## Cu5SnSb (space group P4/mmm)
LDA results
density of states within about 0.2 eV of the Fermi level: 0.271 states/eV per atom

## SnAgSb (space group P4/nmm)
HSE06 results
density of states within about 0.2 eV of the Fermi level: 0.273 states/eV per atom

## Ga2MgTi (space group P4/mmm)
AM05 results
density of states within about 0.2 eV of the Fermi level: 0.370 states/eV per atom
mean Fermi velocity: 5.310 10⁵ m/s

## SrGeO3 (strontium germanate) (space group Pm-3m)
rev-vdW-DF2 results
density of states within about 0.2 eV of the Fermi level: 0.056 states/eV per atom

## Ca2Cu2Sn (space group Cmmm), on the lattice of Y2Cu2Sn
LDA results
density of states within about 0.2 eV of the Fermi level: 0.505 states/eV per atom

## Ba2InOSr (space group P4/mmm)
HSE06 results
density of states within about 0.2 eV of the Fermi level: 0.554 states/eV per atom

## InSb2Sn (space group Cmmm), cell parameters taken from AuSnSb2
HSE06 results
density of states within about 0.2 eV of the Fermi level: 0.431 states/eV per atom

## Hf2N3W (space group Immm)
PBEsol results
density of states within about 0.2 eV of the Fermi level: 0.361 states/eV per atom

## InOSc2Ti (space group P4/mmm), cell parameters taken from Sc2TiAlO
r2SCAN+D3(BJ) results
density of states within about 0.2 eV of the Fermi level: 0.651 states/eV per atom
spin polarisation near the Fermi level: 10.40 %
largest spin moment on one atom: 0.648 μB

## Cu2FePd (space group P4mm)
r²SCAN results
density of states within about 0.2 eV of the Fermi level: 0.490 states/eV per atom
mean Fermi velocity: 5.071 10⁵ m/s
spin polarisation near the Fermi level: -45.42 %
largest spin moment on one atom: 3.180 μB

## Li3Ru (space group P6_3/mmc)
SOGGA results
density of states within about 0.2 eV of the Fermi level: 0.899 states/eV per atom
spin polarisation near the Fermi level: -37.33 %
largest spin moment on one atom: 0.650 μB

## ScW2B4 (space group Immm)
PBEsol results
density of states within about 0.2 eV of the Fermi level: 0.204 states/eV per atom
shear modulus (Hill average): 240.0 GPa
Young's modulus (Hill average): 566.9 GPa
Poisson's ratio (Hill average): 0.181
longitudinal speed of sound in a polycrystal: 7.492 km/s
transverse speed of sound in a polycrystal: 4.676 km/s

## Ca3GaZn2 (space group P4/mmm), +0.5% isotropic strain within the (100) plane
HSE06 results
density of states within about 0.2 eV of the Fermi level: 0.495 states/eV per atom
energy relative to the unstrained cell: 0.229 meV/atom
mean in-plane stress, positive in tension: 0.285 GPa

## MgGaP (space group P4/nmm)
r2SCAN+rVV10 results
density of states within about 0.2 eV of the Fermi level: 0.358 states/eV per atom

## Ru2PtNi (space group P4mm)
r²SCAN results
density of states within about 0.2 eV of the Fermi level: 1.176 states/eV per atom
mean Fermi velocity: 3.943 10⁵ m/s
Drude plasma energy (mean over directions): 6.959 eV
Drude plasma energy (in the basal plane): 7.452 eV
Drude plasma energy (along c): 5.850 eV
resistivity times mean free path, ρλ (mean over directions): 5.086 10⁻¹⁶ Ω m²

## Al4SrY (space group F-43m), +0.5% isotropic strain within the (110) plane
HSE12s+SOC results
density of states within about 0.2 eV of the Fermi level: 0.477 states/eV per atom
energy relative to the unstrained cell: 0.500 meV/atom
mean in-plane stress, positive in tension: 0.750 GPa